Calculated properties

[LAK on r2SCAN geometries] amorphous InGaZnO4 (cooled at 270 K/ps), O atom (neighbours Ga at 1.89 Å (which has 4 O), In at 2.22 Å (5 O), In at 2.22 Å (6 O), In at 2.27 Å (5 O); 2.71 Å from the defect) at an O vacancy (charge +1; the missing O was bonded to 2 In and 2 Zn; nearest metals Zn at 1.8 Å, In at 2.0 Å, Zn at 2.1 Å, In at 2.4 Å and Ga at 3.4 Å) (remark: a learned potential made the glass; it may ionize in a larger cell; this form is never the stable one in HSE06): s-projected atomic spin population (PAW sphere) = 0.006 electrons, p-projected spin density integrated over the atomic PAW sphere = 0.037 electrons